Calculated properties

HgNi2Sn (P-6m2) by DFT (PBEsol) -> mean atomic volume 16.8 Å^3/atom
Li2BiSbTe4 (Pmma) by DFT (r2SCAN) -> mean atomic volume 29.4 Å^3/atom
Ba6SiGeO10 (I-42m) by rigid-ion Morse (force field) -> mean atomic volume 17.3 Å^3/atom
ordered Sn0.125Ge0.875 (Cm), at 0.5 GPa by GFN1-xTB (tight binding) -> mean atomic volume 25.0 Å^3/atom
GaAl4Sb5 (Imm2) by PET-MAD-S 1.6+D3(BJ) (machine-learned potential) -> mean atomic volume 29.0 Å^3/atom
ZrSiC2 (P3m1), P3m1 order with 12% unlike pairs by PET-OMAD-S (machine-learned potential) -> mean atomic volume 13.2 Å^3/atom
caesium germanium chloride (R3m) by MACE-MPA-0 (machine-learned potential) -> mean atomic volume 35.0 Å^3/atom
ordered W0.25Mo0.75S1.25Se0.75 (Cm), +1.5% isotropic strain within the (100) plane by PET-MAD-S 1.6+D3(BJ) (machine-learned potential) -> mean atomic volume 19.3 Å^3/atom